Relaxed structures from a DFT study of Al3Sc (Pm-3m); L12 structure, in tension along [221]

They can include metastable forms, forms that only their symmetry keeps from distorting, and reference structures, such as a clean host or a free molecule. Many lattices were held, and may come from another functional.

The crystal (Al3Sc), relaxed in r2SCAN with its tensile strain held at 1% and its other strains free:
{"group": "C2/m", "cell": {"a": 5.825, "b": 5.766, "c": 4.082, "beta": 90.4}, "sites": [["Al", "2b", 0, 0.5, 0], ["Al", "4f", 0.25, 0.25, 0.5], ["Sc", "2a", 0, 0, 0]]}

The crystal (Al3Sc), relaxed in r2SCAN with its tensile strain held at 2.5% and its other strains free:
{"group": "C2/m", "cell": {"a": 5.901, "b": 5.754, "c": 4.08, "beta": 91.0}, "sites": [["Al", "2b", 0, 0.5, 0], ["Al", "4f", 0.25, 0.25, 0.5], ["Sc", "2a", 0, 0, 0]]}

The crystal (Al3Sc), relaxed in r2SCAN with its tensile strain held at 5% and its other strains free:
{"group": "C2/m", "cell": {"a": 6.032, "b": 5.73, "c": 4.077, "beta": 91.87}, "sites": [["Al", "2b", 0, 0.5, 0], ["Al", "4f", 0.25, 0.25, 0.5], ["Sc", "2a", 0, 0, 0]]}

The crystal (Al3Sc), relaxed in r2SCAN with its tensile strain held at 7.5% and its other strains free:
{"group": "C2/m", "cell": {"a": 6.173, "b": 5.71, "c": 4.062, "beta": 92.53}, "sites": [["Al", "2b", 0, 0.5, 0], ["Al", "4f", 0.25, 0.25, 0.5], ["Sc", "2a", 0, 0, 0]]}

The crystal (Al3Sc), relaxed in r2SCAN with its tensile strain held at 10% and its other strains free:
{"group": "C2/m", "cell": {"a": 6.335, "b": 5.689, "c": 4.022, "beta": 92.71}, "sites": [["Al", "2b", 0, 0.5, 0], ["Al", "4f", 0.25, 0.25, 0.5], ["Sc", "2a", 0, 0, 0]]}

The crystal (Al3Sc), relaxed in r2SCAN with its tensile strain held at 12.5% and its other strains free:
{"group": "C2/m", "cell": {"a": 6.496, "b": 5.673, "c": 3.983, "beta": 92.88}, "sites": [["Al", "2b", 0, 0.5, 0], ["Al", "4f", 0.25, 0.25, 0.5], ["Sc", "2a", 0, 0, 0]]}

The crystal (Al3Sc), relaxed in r2SCAN with its tensile strain held at 15% and its other strains free:
{"group": "C2/m", "cell": {"a": 6.659, "b": 5.661, "c": 3.944, "beta": 92.99}, "sites": [["Al", "2b", 0, 0.5, 0], ["Al", "4f", 0.25, 0.25, 0.5], ["Sc", "2a", 0, 0, 0]]}

The crystal (Al3Sc), relaxed in r2SCAN with its tensile strain held at 20% and its other strains free:
{"group": "C2/m", "cell": {"a": 6.989, "b": 5.627, "c": 3.853, "beta": 93.1}, "sites": [["Al", "2b", 0, 0.5, 0], ["Al", "4f", 0.25, 0.25, 0.5], ["Sc", "2a", 0, 0, 0]]}

The crystal (Al3Sc), relaxed in r2SCAN with its tensile strain held at 22.5% and its other strains free:
{"group": "C2/m", "cell": {"a": 7.281, "b": 5.737, "c": 3.455, "beta": 90.66}, "sites": [["Al", "2b", 0, 0.5, 0], ["Al", "4f", 0.25, 0.25, 0.5], ["Sc", "2a", 0, 0, 0]]}

The crystal (Al3Sc), relaxed in r2SCAN with its tensile strain held at 17.5% and its other strains free:
{"group": "C2/m", "cell": {"a": 6.819, "b": 5.64, "c": 3.908, "beta": 93.16}, "sites": [["Al", "2b", 0, 0.5, 0], ["Al", "4f", 0.25, 0.25, 0.5], ["Sc", "2a", 0, 0, 0]]}

The crystal (Al3Sc), relaxed in PBEsol with its tensile strain held at 1% and its other strains free:
{"group": "C2/m", "cell": {"a": 5.81, "b": 5.751, "c": 4.072, "beta": 90.41}, "sites": [["Al", "2b", 0, 0.5, 0], ["Al", "4f", 0.25, 0.25, 0.5], ["Sc", "2a", 0, 0, 0]]}

The crystal (Al3Sc), relaxed in PBEsol with its tensile strain held at 2.5% and its other strains free:
{"group": "C2/m", "cell": {"a": 5.886, "b": 5.738, "c": 4.069, "beta": 91.01}, "sites": [["Al", "2b", 0, 0.5, 0], ["Al", "4f", 0.25, 0.25, 0.5], ["Sc", "2a", 0, 0, 0]]}

The crystal (Al3Sc), relaxed in PBEsol with its tensile strain held at 5% and its other strains free:
{"group": "C2/m", "cell": {"a": 6.018, "b": 5.716, "c": 4.065, "beta": 91.87}, "sites": [["Al", "2b", 0, 0.5, 0], ["Al", "4f", 0.25, 0.25, 0.5], ["Sc", "2a", 0, 0, 0]]}

The crystal (Al3Sc), relaxed in PBEsol with its tensile strain held at 7.5% and its other strains free:
{"group": "C2/m", "cell": {"a": 6.159, "b": 5.695, "c": 4.049, "beta": 92.52}, "sites": [["Al", "2b", 0, 0.5, 0], ["Al", "4f", 0.25, 0.25, 0.5], ["Sc", "2a", 0, 0, 0]]}

The crystal (Al3Sc), relaxed in PBEsol with its tensile strain held at 10% and its other strains free:
{"group": "C2/m", "cell": {"a": 6.319, "b": 5.674, "c": 4.012, "beta": 92.73}, "sites": [["Al", "2b", 0, 0.5, 0], ["Al", "4f", 0.25, 0.25, 0.5], ["Sc", "2a", 0, 0, 0]]}

The crystal (Al3Sc), relaxed in PBEsol with its tensile strain held at 12.5% and its other strains free:
{"group": "C2/m", "cell": {"a": 6.484, "b": 5.658, "c": 3.967, "beta": 92.8}, "sites": [["Al", "2b", 0, 0.5, 0], ["Al", "4f", 0.25, 0.25, 0.5], ["Sc", "2a", 0, 0, 0]]}

The crystal (Al3Sc), relaxed in PBEsol with its tensile strain held at 15% and its other strains free:
{"group": "C2/m", "cell": {"a": 6.645, "b": 5.643, "c": 3.928, "beta": 92.94}, "sites": [["Al", "2b", 0, 0.5, 0], ["Al", "4f", 0.25, 0.25, 0.5], ["Sc", "2a", 0, 0, 0]]}

The crystal (Al3Sc), relaxed in PBEsol with its tensile strain held at 20% and its other strains free:
{"group": "C2/m", "cell": {"a": 7.049, "b": 5.677, "c": 3.651, "beta": 91.6}, "sites": [["Al", "2b", 0, 0.5, 0], ["Al", "4f", 0.25, 0.25, 0.5], ["Sc", "2a", 0, 0, 0]]}

The crystal (Al3Sc), relaxed in PBEsol with its tensile strain held at 17.5% and its other strains free:
{"group": "C2/m", "cell": {"a": 6.81, "b": 5.627, "c": 3.884, "beta": 92.99}, "sites": [["Al", "2b", 0, 0.5, 0], ["Al", "4f", 0.25, 0.25, 0.5], ["Sc", "2a", 0, 0, 0]]}

The crystal (Al3Sc), relaxed in PBEsol with its tensile strain held at 19.38% and its other strains free:
{"group": "C2/m", "cell": {"a": 6.939, "b": 5.618, "c": 3.839, "beta": 92.92}, "sites": [["Al", "2b", 0, 0.5, 0], ["Al", "4f", 0.25, 0.25, 0.5], ["Sc", "2a", 0, 0, 0]]}

The crystal (Al3Sc), relaxed in PBEsol with its tensile strain held at 18.12% and its other strains free:
{"group": "C2/m", "cell": {"a": 6.852, "b": 5.624, "c": 3.869, "beta": 92.97}, "sites": [["Al", "2b", 0, 0.5, 0], ["Al", "4f", 0.25, 0.25, 0.5], ["Sc", "2a", 0, 0, 0]]}

The crystal (Al3Sc), relaxed in PBEsol with its tensile strain held at 18.75% and its other strains free:
{"group": "C2/m", "cell": {"a": 6.897, "b": 5.621, "c": 3.852, "beta": 92.92}, "sites": [["Al", "2b", 0, 0.5, 0], ["Al", "4f", 0.25, 0.25, 0.5], ["Sc", "2a", 0, 0, 0]]}

The crystal (Al3Sc), relaxed in RPBE with its tensile strain held at 1% and its other strains free:
{"group": "C2/m", "cell": {"a": 5.9, "b": 5.84, "c": 4.134, "beta": 90.41}, "sites": [["Al", "2b", 0, 0.5, 0], ["Al", "4f", 0.25, 0.25, 0.5], ["Sc", "2a", 0, 0, 0]]}

The crystal (Al3Sc), relaxed in RPBE with its tensile strain held at 2.5% and its other strains free:
{"group": "C2/m", "cell": {"a": 5.978, "b": 5.825, "c": 4.132, "beta": 91.01}, "sites": [["Al", "2b", 0, 0.5, 0], ["Al", "4f", 0.25, 0.25, 0.5], ["Sc", "2a", 0, 0, 0]]}

The crystal (Al3Sc), relaxed in RPBE with its tensile strain held at 5% and its other strains free:
{"group": "C2/m", "cell": {"a": 6.111, "b": 5.8, "c": 4.127, "beta": 91.88}, "sites": [["Al", "2b", 0, 0.5, 0], ["Al", "4f", 0.25, 0.25, 0.5], ["Sc", "2a", 0, 0, 0]]}

The crystal (Al3Sc), relaxed in RPBE with its tensile strain held at 7.5% and its other strains free:
{"group": "C2/m", "cell": {"a": 6.254, "b": 5.776, "c": 4.111, "beta": 92.52}, "sites": [["Al", "2b", 0, 0.5, 0], ["Al", "4f", 0.25, 0.25, 0.5], ["Sc", "2a", 0, 0, 0]]}

The crystal (Al3Sc), relaxed in RPBE with its tensile strain held at 10% and its other strains free:
{"group": "C2/m", "cell": {"a": 6.42, "b": 5.752, "c": 4.072, "beta": 92.65}, "sites": [["Al", "2b", 0, 0.5, 0], ["Al", "4f", 0.25, 0.25, 0.5], ["Sc", "2a", 0, 0, 0]]}

The crystal (Al3Sc), relaxed in RPBE with its tensile strain held at 12.5% and its other strains free:
{"group": "C2/m", "cell": {"a": 6.582, "b": 5.735, "c": 4.034, "beta": 92.83}, "sites": [["Al", "2b", 0, 0.5, 0], ["Al", "4f", 0.25, 0.25, 0.5], ["Sc", "2a", 0, 0, 0]]}

The crystal (Al3Sc), relaxed in RPBE with its tensile strain held at 15% and its other strains free:
{"group": "C2/m", "cell": {"a": 6.744, "b": 5.718, "c": 3.997, "beta": 93.01}, "sites": [["Al", "2b", 0, 0.5, 0], ["Al", "4f", 0.25, 0.25, 0.5], ["Sc", "2a", 0, 0, 0]]}

The crystal (Al3Sc), relaxed in RPBE with its tensile strain held at 20% and its other strains free:
{"group": "C2/m", "cell": {"a": 7.08, "b": 5.691, "c": 3.901, "beta": 93.09}, "sites": [["Al", "2b", 0, 0.5, 0], ["Al", "4f", 0.25, 0.25, 0.5], ["Sc", "2a", 0, 0, 0]]}

The crystal (Al3Sc), relaxed in RPBE with its tensile strain held at 22.5% and its other strains free:
{"group": "C2/m", "cell": {"a": 7.371, "b": 5.803, "c": 3.52, "beta": 90.72}, "sites": [["Al", "2b", 0, 0.5, 0], ["Al", "4f", 0.25, 0.25, 0.5], ["Sc", "2a", 0, 0, 0]]}

The crystal (Al3Sc), relaxed in RPBE with its tensile strain held at 17.5% and its other strains free:
{"group": "C2/m", "cell": {"a": 6.909, "b": 5.702, "c": 3.956, "beta": 93.12}, "sites": [["Al", "2b", 0, 0.5, 0], ["Al", "4f", 0.25, 0.25, 0.5], ["Sc", "2a", 0, 0, 0]]}
